According to r2SCAN, Al₃BSb₃As [Amm2] has an average As nearest-neighbor distance of 2.433 angstrom.